Calculated properties

compound, case, theory, remark, result
a-TiO2, "reaction Ti-O + H2S → Ti-SH + H-O of one molecule with one Ti-O bond, scission of a representative 1.96 Å bond, with 6 O around the attacked titanium and 3 Ti around the leaving oxygen, whose other bonds lie 99° and 102° from it", r2SCAN+rVV10, a learned potential made the glass; other bonds change too; the attacked bond doesn't fully break, zero-point energy correction to the transition-state energy relative to the free gas and the empty glass 0.07 eV; ZPE correction to the reaction energy (from the gas-phase molecule and pristine glass) 0.18 eV
β-Si3N4(0001) with NH2 and NH coverages of 6.0 and 6.0 nm⁻², "etch step (*N)TiF3 + HCl(g) → *NH + TiClF3(g) (HCl breaking the last Ti-N back bond; once the site has reacted with 2 HF; Ti in place of the reacting Si atom; the site also has a dative bond to *NH; the site also has a dative bond to *NH2), 1.50 nm² supercell", r2SCAN+rVV10, the reference surface relaxed to a lower form, ZPE(TS) − ZPE(separated reactants) 0.01 eV; zero-point energy correction to the reaction energy from separated reactants to separated products 0.08 eV
a-GeSe2, "reaction Ge-Se + NH3 → Ge-NH2 + H-Se of one molecule with one Ge-Se bond, one representative site, d(Ge–Se) = 2.35 Å, ∠Ge–Se–Ge = 107°, attacked Ge bound to 4 Se, leaving Se to 2 Ge", r2SCAN+rVV10, a learned potential made the glass; the highest of 2 saddles, zero-point energy correction to the transition-state energy relative to the free gas and the empty glass -0.05 eV
SiO2 glass of ordinary density modelled by the bond-switching method, "reaction Si-O + HCl → Si-Cl + H-O of one molecule with one Si-O bond, one bond selected for low E_TS, r = 1.62 Å, CN(attacked Si) = 4 O, CN(leaving O) = 2 Si, θ(Si–O–Si) = 122°", r2SCAN+rVV10, the glass is a bond-switching model; the attacked bond doesn't fully break, zero-point energy correction to the transition-state energy relative to the free gas and the empty glass 0.00 eV; ZPE correction to the reaction energy (from the gas-phase molecule and pristine glass) 0.15 eV
5-fold site on the GaF3(01-12) surface, "ligand transfer F* + BCl3 → Cl* + BFCl2, which hands Cl to a top Ga atom (originally bonded to 5 F; already with 2 Cl in place of as many F), surface unit cell of 2.01 nm²", r2SCAN+rVV10, other bonds change too; the saddle covers only a later part of the step, "zero-point correction to the apparent activation barrier, measured from the separated reactants 0.01 eV"
"H-containing amorphous SiBCN (8 at.% H, simulated as Si28B24N54C8H10)", "reaction B-N + HBr → B-Br + H-N of one molecule with one B-N bond, one typical site, d(B–N) = 1.43 Å, attacked B bound to 2 N + 1 C, leaving N to 2 B + 1 Si, ∠(attacked–leaving–neighbor) = 107°, 120°", r2SCAN+rVV10, the glass is a bond-switching model; this glass's gap and easiest reactions may be those of defects; the highest of 2 saddles; the attacked bond doesn't fully break, zero-point energy correction to the transition-state energy relative to the free gas and the empty glass 0.02 eV
CH2-bridged OSG (SiCOH) with CH2 at 25% of the bridging sites (modeled as Si32C16O48H32), "reaction Si-C + HBr → Si-Br + H-C of one molecule with one Si-C bond, scissile bond of 1.87 Å chosen to give a low-energy transition structure, attacked Si center bearing 2 O and 2 C, departing C bearing 2 H and 2 Si, angled 109°, 110° and 111° from that bond", r2SCAN+rVV10, "the glass is a bond-switching model; the highest of 2 saddles; rough, as the saddle's unstable mode wasn't resolved", zero-point energy correction to the transition-state energy relative to the free gas and the empty glass 0.09 eV